Calculated properties

HSEsol gives Al3Te2S (Cm) a magnetic moment per atom of 0.0 μ_B/atom. r2SCAN+rVV10 gives Hf6CuBi6S19Cl5 (P2_1/m) a magnetic moment per atom of 0.0 μ_B/atom. DFT-r2SCAN gives ZrY3O6 (R-3) a formation energy from the elements of -3.7 eV atom⁻¹. DFT-r2SCAN gives CsTa13GaBi4 (Pmmm) a magnetic moment per atom of 0.0 μ_B/atom. r2SCAN+U predicts that MnPbTeO6 (P312) has a max. atomic moment of 2.63 μ_B, a spontaneous magnetization of 0.00 T and a FM stabilisation energy against the most favourable competing order of -4 meV per magnetic atom. DFT-r2SCAN gives Co16Si15P (R3) a mass density of 6.89 g/cm^3, a formation energy ΔE_cp relative to the most competing phases of 24 meV/atom, an energy of cohesion of 5.12 eV atom⁻¹ and an electronic DOS g(E_F) of 0.16 per eV per atom. DFT-r2SCAN gives Al3Fe2 (I4/mmm) (spin polarization neglected) a shear modulus of 118 GPa and an elastic modulus of 289 GPa. DFT-r2SCAN predicts that Pt23IrCo8 (P4/mmm) has a theoretical energy gap of 0.0 eV. DFT-r2SCAN predicts that TiIrBe2 (Fm-3m) has a shear modulus of 71 GPa and an elastic modulus of 191 GPa. DFT-r2SCAN gives AgMo4B4Sb (C222_1) a mass density of 8.27 g/cm^3, a formation energy ΔE_cp relative to the most competing phases of 75 meV/atom, an energy of cohesion of 5.62 eV atom⁻¹ and an electronic DOS g(E_F) of 0.37 per eV per atom. DFT-r2SCAN gives AlGa4BeIr6 (P2_1) a formation energy from the elements of -0.5 eV atom⁻¹. DFT-r2SCAN predicts that Pt8NaSi6 (P4/mmm) has a formation energy from the elements of -0.7 eV atom⁻¹. DFT-r2SCAN gives LaSc4O6 (Cmcm) a formation energy from the elements of -3.4 eV atom⁻¹. DFT-r2SCAN predicts that IrY3O (Cmcm) has a mass density of 7.76 g/cm^3, a formation energy ΔE_cp relative to the most competing phases of 82 meV/atom, an energy of cohesion of 6.15 eV atom⁻¹ and an electronic DOS g(E_F) of 0.59 per eV per atom. DFT-r2SCAN gives ScB4 (P4/mbm) an elongation of the Wulff polyhedron of 1, a Wulff shape flatness of 1.09, a ⟨γ⟩_Wulff of 1.74 J m⁻², a nanoparticle formation energy (size 5 nm) of -0.393 eV atom⁻¹ and a degree of sphericity of the equilibrium crystal habit of 0.91. r2SCAN+rVV10 predicts that the SiS2F12(0001) surface (R-3) has an E_surf of 0.1 J m⁻². DFT-r2SCAN gives InAgSi2O6 (C2/c) a bulk modulus B_0 of 121 GPa. DFT-HSE06 gives Zn2PBr (Pna2_1) a magnetic moment per atom of 0.0 μ_B/atom. r2SCAN+U predicts that VAl2Li2O5 (P2/c) has a bulk modulus B_0 of 164 GPa. DFT-r2SCAN predicts that RuCoCaSi2 (I-4m2) has a shear modulus of 76 GPa and an elastic modulus of 189 GPa. r2SCAN+rVV10 gives NiZnP2S6 (P2_1) a magnetic moment per atom of 0.0 μ_B/atom. DFT-r2SCAN gives the Tm3NdS6(10-1) surface (P2_1/m) an E_surf of 0.8 J m⁻². PET-OMat, by classical dynamics gives CoMnTi (Imma) (temperature: 1600) an average coefficient of linear thermal expansion between 300 K and 1600 K from MD simulations using a universal machine-learning potential of 12.1 ppm/K. DFT-r2SCAN predicts that Pd9Rb3Ge4Si2 (Cmcm) has a mass density of 7.54 g/cm^3, a formation energy ΔE_cp relative to the most competing phases of 47 meV/atom, an energy of cohesion of 4.01 eV atom⁻¹ and an electronic DOS g(E_F) of 0.16 per eV per atom.